Calculated properties

crystal  space group  case  experiment  functional  calculated energy gap [eV]
α-FeP₄  P2₁/c  geometry: r2SCAN  band gap = 0.32 eV (monoclinic, 300 K, thermal gap, twice the resistivity activation energy, resistivity vs temperature)  LC-ωPBE  6.67
half-Heusler NiYSb  -  -  -  B3LYP  0.89
NaClO3  P213  -  -  HSEsol  7.64
delta-Y₂S₃  -  -  band gap = 2.58 eV (monoclinic)  r2SCAN0  3.33